Calculated properties

GGA-PBEsol run on symmetric Σ9 (221)[11̄0] tilt boundary with Cu-for-Al substitution in NiAl (CsCl prototype), areal solute density 1.35 atoms/nm² (remark: not checked against measurements; a lower structure may exist) finished: segregation energy at the most favorable site relative to the corresponding bulk NiAl site, negative if segregating = -0.10 eV